Computed values

HISS gives Ca₈Rh [Fm3̄m] a G_VRH of 8.82 GPa, a VRH-averaged elastic modulus E of 22.75 GPa, a second-order elastic constant C11 of 24.26 GPa, a second-order elastic constant C12 of 14.96 GPa, a second-order elastic constant C44 of 13.51 GPa and a Poisson's ratio (Voigt–Reuss–Hill average) of 0.290.
DFT (PBEsol) gives Rb₂CaMgSb₂ [P4̄m2] a G_VRH of 11.99 GPa, a VRH-averaged elastic modulus E of 30.25 GPa, a second-order elastic constant C11 of 43.92 GPa, a second-order elastic constant C12 of 9.28 GPa and a second-order elastic constant C13 of 13.27 GPa.
PET-OMAD-S (machine-learned potential) gives BaAg₂Ga [R3̄m] a G_VRH of 16.37 GPa, a VRH-averaged elastic modulus E of 43.70 GPa, a second-order elastic constant C11 of 84.83 GPa, a second-order elastic constant C12 of 43.85 GPa, a second-order elastic constant C13 of 22.43 GPa and a second-order elastic constant C33 of 61.89 GPa.
PET-OMat-S (machine-learned potential) predicts that MnAg10 [C2/m] has a G_VRH of 24.76 GPa, a VRH-averaged elastic modulus E of 67.73 GPa, a Poisson's ratio (Voigt–Reuss–Hill average) of 0.368, a polycrystalline P-wave velocity of 3.487 km/s, a transverse elastic wave velocity in the polycrystal of 1.596 km/s and a Debye temperature derived from elastic moduli of 205.8 K.
PET-OMat-S (machine-learned potential) predicts that NiAg₄Al₅ [P3m1] has a G_VRH of 10.15 GPa, a VRH-averaged elastic modulus E of 29.38 GPa, a second-order elastic constant C11 of 120.8 GPa, a second-order elastic constant C12 of 73.92 GPa, a second-order elastic constant C13 of 72.40 GPa and a second-order elastic constant C33 of 164.7 GPa.
MACE-MPA-0 (machine-learned potential) predicts that HfZrSnSe₆ [P3m1] (remark: doubtful: it relaxed to a cell whose proportions differ from the given one's by over 8%) has a G_VRH of 20.40 GPa, a VRH-averaged elastic modulus E of 54.04 GPa, a second-order elastic constant C11 of 112.6 GPa, a second-order elastic constant C12 of 41.65 GPa, a second-order elastic constant C13 of 37.27 GPa and a second-order elastic constant C33 of 48.92 GPa.
MACE-MPA-0 (machine-learned potential) predicts that Pb₄HfZr₃S₁₂ [Pm] has a G_VRH of 17.41 GPa, a VRH-averaged elastic modulus E of 43.86 GPa, a Poisson's ratio (Voigt–Reuss–Hill average) of 0.259, a polycrystalline P-wave velocity of 3.092 km/s, a transverse elastic wave velocity in the polycrystal of 1.763 km/s and a Debye temperature derived from elastic moduli of 200.3 K.
EAM (force field) gives W2PtAl3 [R-3m] (remark: doubtful: it relaxed to a cell whose proportions differ from the given one's by over 8%) a G_VRH of 63.68 GPa, a VRH-averaged elastic modulus E of 172.7 GPa, a second-order elastic constant C11 of 283.7 GPa, a second-order elastic constant C12 of 160.7 GPa, a second-order elastic constant C13 of 156.4 GPa and a second-order elastic constant C33 of 289.7 GPa.
bond-order (force field) gives ordered CdSe₀.₅Te₀.₅ [P3m1] a G_VRH of 17.91 GPa, a VRH-averaged elastic modulus E of 47.22 GPa, an energy relative to the Pmn21 phase of 8.89 meV per atom, a Poisson's ratio (Voigt–Reuss–Hill average) of 0.319, a polycrystalline P-wave velocity of 3.394 km/s and a transverse elastic wave velocity in the polycrystal of 1.751 km/s.
DFT (PBEsol) predicts that La3Mg4Y [P4/mmm] has a G_VRH of 22.51 GPa, a VRH-averaged elastic modulus E of 56.48 GPa, a second-order elastic constant C11 of 49.66 GPa, a second-order elastic constant C12 of 32.89 GPa, a second-order elastic constant C13 of 32.44 GPa and a second-order elastic constant C33 of 50.19 GPa.
MACE-MPA-0 (machine-learned potential) predicts that Cu₂YMnSe₄ [I4̄2m] has a G_VRH of 3.67 GPa, a VRH-averaged elastic modulus E of 10.75 GPa, a second-order elastic constant C11 of 55.33 GPa, a second-order elastic constant C12 of 48.39 GPa, a second-order elastic constant C13 of 48.55 GPa and a second-order elastic constant C33 of 64.69 GPa.
MACE-MPA-0 (machine-learned potential) gives Ni₅CuSi₄ [P4/mmm] a G_VRH of 39.16 GPa, a VRH-averaged elastic modulus E of 109.1 GPa, a second-order elastic constant C11 of 181.6 GPa, a second-order elastic constant C12 of 157.5 GPa, a second-order elastic constant C13 of 158.0 GPa and a second-order elastic constant C33 of 222.8 GPa.
MACE-MPA-0 (machine-learned potential) predicts that NbMo₈ [I4/mmm] has a G_VRH of 107.9 GPa, a VRH-averaged elastic modulus E of 289.6 GPa, a second-order elastic constant C11 of 526.2 GPa, a second-order elastic constant C12 of 197.2 GPa, a second-order elastic constant C13 of 192.5 GPa and a second-order elastic constant C33 of 523.2 GPa.
DFT (PBEsol) gives ZnPtF6 [P-31c] a G_VRH of 26.07 GPa, a VRH-averaged elastic modulus E of 65.91 GPa, a second-order elastic constant C11 of 65.51 GPa, a second-order elastic constant C12 of 26.06 GPa and a second-order elastic constant C13 of 39.00 GPa.
PET-OMat-S (machine-learned potential) predicts that Fe₃Co₄Sn [P4/mmm] has a G_VRH of 63.24 GPa, a VRH-averaged elastic modulus E of 167.8 GPa, a second-order elastic constant C11 of 271.9 GPa, a second-order elastic constant C12 of 60.75 GPa, a second-order elastic constant C13 of 145.7 GPa and a second-order elastic constant C33 of 201.1 GPa.
r2SCAN meta-GGA predicts that Ca₃PBrCl₂ [P4/mmm] has a G_VRH of 28.79 GPa, a VRH-averaged elastic modulus E of 70.47 GPa, a second-order elastic constant C11 of 98.28 GPa, a second-order elastic constant C12 of 12.43 GPa and a second-order elastic constant C13 of 14.23 GPa.
vdW-DF-C09 gives Rb2SeI6 [Fm-3m] a G_VRH of 8.85 GPa, a VRH-averaged elastic modulus E of 23.15 GPa, a second-order elastic constant C11 of 27.04 GPa, a second-order elastic constant C12 of 16.70 GPa, a second-order elastic constant C44 of 12.68 GPa and a Poisson's ratio (Voigt–Reuss–Hill average) of 0.308.
vdW-DF2 gives PtAgO2 [P2/m] a G_VRH of 32.47 GPa, a VRH-averaged elastic modulus E of 88.41 GPa, a Poisson's ratio (Voigt–Reuss–Hill average) of 0.361, a polycrystalline P-wave velocity of 4.031 km/s and a transverse elastic wave velocity in the polycrystal of 1.879 km/s.
MACE-MPA-0 (machine-learned potential) gives Fe₂Pd₈Ir [C2/m] a G_VRH of 68.75 GPa, a VRH-averaged elastic modulus E of 182.7 GPa, a Poisson's ratio (Voigt–Reuss–Hill average) of 0.329, a polycrystalline P-wave velocity of 4.784 km/s, a transverse elastic wave velocity in the polycrystal of 2.415 km/s and a Debye temperature derived from elastic moduli of 328.4 K.
PET-MAD-S 1.6 (machine-learned potential) predicts that TiNbWRu₃ [P4mm] has a G_VRH of 53.27 GPa, a VRH-averaged elastic modulus E of 146.7 GPa, a second-order elastic constant C11 of 317.7 GPa, a second-order elastic constant C12 of 102.5 GPa, a second-order elastic constant C13 of 163.5 GPa and a second-order elastic constant C33 of 290.8 GPa.
MACE-MPA-0 (machine-learned potential) predicts that Cd2Zn3SSe4 [R3m] has a G_VRH of 19.73 GPa, a VRH-averaged elastic modulus E of 52.38 GPa, a second-order elastic constant C11 of 81.21 GPa, a second-order elastic constant C12 of 36.11 GPa, a second-order elastic constant C13 of 31.13 GPa and a second-order elastic constant C33 of 96.38 GPa.
MACE-MPA-0 (machine-learned potential) gives BiAlO3 [P21/m] a G_VRH of 38.66 GPa, a VRH-averaged elastic modulus E of 98.73 GPa, a Poisson's ratio (Voigt–Reuss–Hill average) of 0.277, a polycrystalline P-wave velocity of 4.303 km/s, a transverse elastic wave velocity in the polycrystal of 2.389 km/s and a Debye temperature derived from elastic moduli of 329.3 K.
DFT (PBEsol) predicts that Fe₃GaCd₂ [P4/mmm] has a G_VRH of 42.42 GPa, a VRH-averaged elastic modulus E of 114.6 GPa, a second-order elastic constant C11 of 226.8 GPa, a second-order elastic constant C12 of 50.10 GPa, a second-order elastic constant C13 of 115.2 GPa and a second-order elastic constant C33 of 141.9 GPa.
MACE-MPA-0 (machine-learned potential) gives PdRu₈ [I4/mmm] a G_VRH of 175.3 GPa, a VRH-averaged elastic modulus E of 434.6 GPa, a second-order elastic constant C11 of 511.7 GPa, a second-order elastic constant C12 of 118.6 GPa, a second-order elastic constant C13 of 194.3 GPa and a second-order elastic constant C33 of 466.6 GPa.
PET-OMAD-S (machine-learned potential) predicts that Ba2Ag4InSi3 [P-4m2] has a G_VRH of 28.05 GPa, a VRH-averaged elastic modulus E of 73.76 GPa, a second-order elastic constant C11 of 101.8 GPa, a second-order elastic constant C12 of 34.61 GPa, a second-order elastic constant C13 of 58.74 GPa and a second-order elastic constant C33 of 92.07 GPa.
DFT (PBEsol) gives In₆NP₄As [P3m1] a G_VRH of 29.04 GPa, a VRH-averaged elastic modulus E of 76.33 GPa, a second-order elastic constant C11 of 109.8 GPa, a second-order elastic constant C12 of 48.68 GPa, a second-order elastic constant C13 of 42.00 GPa and a second-order elastic constant C33 of 131.6 GPa.
SevenNet-l3i5 (machine-learned potential) gives SrSi4O9 [P-6c2] (on the lattice of BaSi4O9) a G_VRH of 66.49 GPa, a VRH-averaged elastic modulus E of 167.8 GPa, a second-order elastic constant C11 of 192.9 GPa, a second-order elastic constant C12 of 55.76 GPa, a second-order elastic constant C13 of 75.35 GPa and a second-order elastic constant C33 of 280.0 GPa.
optPBE-vdW gives AlSeF [P-1] a G_VRH of 12.30 GPa, a VRH-averaged elastic modulus E of 31.73 GPa and a Poisson's ratio (Voigt–Reuss–Hill average) of 0.290.
MACE-MPA-0 (machine-learned potential) gives Pb₂Bi₂S₇ [Imma] a G_VRH of 13.94 GPa, a VRH-averaged elastic modulus E of 38.46 GPa, a Poisson's ratio (Voigt–Reuss–Hill average) of 0.379, a polycrystalline P-wave velocity of 3.483 km/s, a transverse elastic wave velocity in the polycrystal of 1.536 km/s and a Debye temperature derived from elastic moduli of 172.1 K.
SevenNet-0 (machine-learned potential) gives HfSn₂SiO₈ [Pmmn] a G_VRH of 102.4 GPa, a VRH-averaged elastic modulus E of 263.1 GPa, a highest zone-center phonon frequency of the computed cell of 798.6 cm-1, a Poisson's ratio (Voigt–Reuss–Hill average) of 0.284, a polycrystalline P-wave velocity of 6.989 km/s and a transverse elastic wave velocity in the polycrystal of 3.836 km/s.
SevenNet-l3i5 (machine-learned potential) gives NbNi7 [P-6m2] a G_VRH of 62.57 GPa, a VRH-averaged elastic modulus E of 170.7 GPa, a second-order elastic constant C11 of 291.5 GPa, a second-order elastic constant C12 of 178.4 GPa, a second-order elastic constant C13 of 152.4 GPa and a second-order elastic constant C33 of 340.7 GPa.
SevenNet-0 (machine-learned potential) predicts that LaVS₄ [I4₁/a] has a G_VRH of 13.96 GPa, a VRH-averaged elastic modulus E of 38.12 GPa, a second-order elastic constant C11 of 71.69 GPa, a second-order elastic constant C12 of 41.29 GPa, a second-order elastic constant C13 of 35.85 GPa and a second-order elastic constant C33 of 58.83 GPa.